Simulation summary

intermetallic Ba$_2$Pd$_3$Ga$_4$Sn (C222, no. 21), neutral H interstitial, simulation box of 30 atoms
functional: r2SCAN
electronic density of states near the Fermi level (within about 0.4 eV): 0.464 states/eV per atom

zirconium ruthenium telluride Zr$_6$RuTe$_2$ (P31m, no. 157)
functional: rev-vdW-DF2
electronic density of states near the Fermi level (within about 0.4 eV): 0.824 states/eV per atom

scandium aluminum silicide ScAl$_2$Si (I$\bar{4}$m2, no. 119)
functional: r2SCAN
electronic density of states near the Fermi level (within about 0.4 eV): 0.334 states/eV per atom

iron cobalt arsenide FeCoAs$_4$ (P2/m, no. 10), Ge on the As site (next to 1 As, 2 Co and 1 Fe), on 1 of 16 sublattice sites
functional: r2SCAN
remark: doubtful: the average over energy may be far from the value at the Fermi level itself, and can even change the other way
electronic density of states near the Fermi level (within about 0.4 eV): 0.209 states/eV per atom

intermetallic Sr$_4$Zn (Pm$\bar{3}$m, no. 221), Ga on the Zn site, on 1 of 8 sublattice sites
functional: BEEF-vdW
electronic density of states near the Fermi level (within about 0.4 eV): 1.341 states/eV per atom

Pt$_4$Se$_7$Te (P3m1, no. 156)
functional: r²SCAN+D3(BJ)
electronic density of states near the Fermi level (within about 0.4 eV): 0.266 states/eV per atom

hafnium tantalum aluminum carbide Hf$_2$TaAlC$_3$ (R3m, no. 160)
functional: WC
electronic density of states near the Fermi level (within about 0.4 eV): 0.362 states/eV per atom

intermetallic CaPdGa$_{11}$ (P$\bar{1}$, no. 2), neutral Ga-site vacancy (10-fold site), simulation box of 26 atoms
functional: PBEsol
electronic density of states near the Fermi level (within about 0.4 eV): 0.358 states/eV per atom

intermetallic Sr$_3$Pt$_7$Au$_2$ (C2/m, no. 12), In on the Au site, on 1 of 6 sublattice sites
functional: r²SCAN+SOC
electronic density of states near the Fermi level (within about 0.4 eV): 0.504 states/eV per atom

Pd2In3 (P-3m1), Ir substituting for Pd, 1 in 12
functional: BEEF-vdW
electronic density of states near the Fermi level (within about 0.4 eV): 0.333 states/eV per atom

barium titanium ruthenium oxide Ba$_2$TiRuO$_6$ (Cmmm, no. 65), La on the Ba site, on 1 of 6 sublattice sites
functional: r²SCAN+D3(BJ)
electronic density of states near the Fermi level (within about 0.4 eV): 0.193 states/eV per atom
spin polarisation in the vicinity of the Fermi level: -83.21 %
net spin magnetization integrated over the cell: 5 μ_B
maximum atom-resolved spin moment: 1.087 μ_B

CaNb2Ru3 (P4/mmm)
functional: LDA
electronic density of states near the Fermi level (within about 0.4 eV): 0.676 states/eV per atom